Simulation summary

According to DFT-PBEsol, the band of the Ge-H stretch of GeH bonded to two Ge (one mode per cell) at the reacting site after the step GeH3* → GeH* + H2(g) (at two bonded surface atoms (Ge-GeH3 and Ge-H)) on (110)-oriented silicon with hydrogen surface termination outside the reaction site (1.3 nm² cell) (remark: not checked against measurements; the product may have lower forms; rough, from few k-points) has an in-plane infrared intensity Ix + Iy per cell of 330 km/mol.
At the DFT-PBEsol level, the band of the O-H stretch of hydrogen-bonded OH bonded to Si (the higher in wavenumber of 2 such; one mode per cell) at the reacting site before the step O-H* + SiMe2(NMe2)2 → O-SiMe(NMe2)2* + CH4 on amorphous SiO2 with 4.1 OH per nm² (1.5 nm² cell) (remark: not checked against measurements; one small patch, and a learned potential made the glass) shows an IR intensity per cell from the dynamic dipole normal to the surface of 12 km/mol.